First-principles data

Q: What does r2SCAN give for strontium copper silicide (SrCu4Si) [P-6m2, #187]?
A: The heat of formation is -0.1 eV atom⁻¹.

Task: estimate the r²SCAN+U result for Mg14FeSnSi8O32 [P-1, #2].
Answer: heat of formation -3.0 eV atom⁻¹

Q: What does r2SCAN give for beryllium molybdenum sulfide (Be15MoS16) [I-42m, #121]?
A: The heat of formation is -1.1 eV atom⁻¹.

Q: What does r2SCAN give for praseodymium platinum oxide (Pr2PtO4) [I4/mmm, #139]?
A: The heat of formation is -2.7 eV atom⁻¹.

Q: What does r2SCAN give for lithium vanadium carbide (LiV15C8) [Cm, #8]?
A: The heat of formation is -0.5 eV atom⁻¹.

Task: estimate the r2SCAN result for Zr4MoZn3 intermetallic [Im-3m, #229].
Answer: heat of formation -0.2 eV atom⁻¹

Experiment gives SiC (phase not stated) a formation enthalpy of -0.338 eV/atom (298 K).
Q: What does r2SCAN give for 14H-SiC [P3m1]?
A: The heat of formation is -0.3 eV atom⁻¹.

Task: estimate the r2SCAN result for Mn2Al intermetallic [I4/mmm, #139].
Answer: heat of formation -0.2 eV atom⁻¹

Task: estimate the HSE06 result for LiAlSe2 [Pna21].
Answer: heat of formation -1.2 eV atom⁻¹

Q: What does r2SCAN give for mercury beryllium sulfide (Hg3BeS4) [I-42m, #121]?
A: The heat of formation is -0.4 eV atom⁻¹.

Q: What does r²SCANh give for rhodium aluminum bismuth arsenide (RhAl15Bi8As8) [C2, #5]?
A: The heat of formation is -0.3 eV atom⁻¹.

Task: estimate the r²SCAN+rVV10 result for sodium copper bromide (NaCu5Br12) [P-1, #2].
Answer: heat of formation -0.5 eV atom⁻¹

Task: estimate the r2SCAN result for palladium gallium telluride (Pd2GaTe) [Pmc21, #26].
Answer: heat of formation -0.4 eV atom⁻¹

Task: estimate the HSEsol result for BiO2 [C2/c].
Answer: heat of formation -1.0 eV atom⁻¹

Task: estimate the r2SCAN result for scandium germanide (Sc5Ge3) [P63/mcm, #193].
Answer: heat of formation -0.9 eV atom⁻¹

Task: estimate the r²SCAN+rVV10 result for Fe2(CH4N2S)2(NO)4(S2O3) [P-1, #2].
Answer: heat of formation -0.4 eV atom⁻¹

Task: estimate the r2SCAN result for Cu2InO4 [C2/m].
Answer: heat of formation -0.9 eV atom⁻¹

Q: What does r²SCAN+rVV10 give for BaNi intermetallic [R-3m, #166]?
A: The heat of formation is 0.0 eV atom⁻¹.

Task: estimate the r²SCAN+rVV10 result for RhIr4 intermetallic [I4/m, #87].
Answer: heat of formation 0.0 eV atom⁻¹

Task: estimate the r²SCAN+rVV10 result for sodium beryllium oxide (Na6BeO4) [P63mc, #186].
Answer: heat of formation -1.7 eV atom⁻¹

Task: estimate the r2SCAN result for rubidium zinc antimonide (RbZn2Sb2) [I4/mmm, #139].
Answer: heat of formation -0.3 eV atom⁻¹

Q: What does r2SCAN give for Ir3Si5 [P21/c]?
A: The heat of formation is -0.7 eV atom⁻¹.

Q: What does r2SCAN give for calcium lead selenide (CaPb3Se4) [Cmmm, #65]?
A: The heat of formation is -1.1 eV atom⁻¹.

Task: estimate the r²SCAN+rVV10 result for RhPd2Bi intermetallic [Pmma, #51].
Answer: heat of formation -0.1 eV atom⁻¹